[GGA-PBEsol] ZnSnPAs [I212121]: bulk modulus = 67 GPa
[PET-OMat-S (machine-learned potential)] Y₃MnAl₃Si₂ [P6̄2m, No. 189] (remark: not the ground state): bulk modulus = 77 GPa
[PET-OMAD-S (machine-learned potential)] Cu₄C₄N₄Se₃S [Cm, No. 8]: bulk modulus = 47 GPa
[GGA-PBEsol] zinc blende MnSe [F4̄3m, No. 216]: bulk modulus = 40 GPa
[SevenNet-l3i5 (machine-learned potential)] Cu₄Al₃GaO₈ [C2/m, No. 12]: bulk modulus = 166 GPa
[PET-OMat-S (machine-learned potential)] Ba₃SrLa₄N₄Se₄ [P1, No. 1]: bulk modulus = 38 GPa
[GGA-PBEsol] Cs5CuBi2 [R-3m]: bulk modulus = 13 GPa
[rev-vdW-DF2] CdAt₂ [P3̄m1, No. 164]: bulk modulus = 17 GPa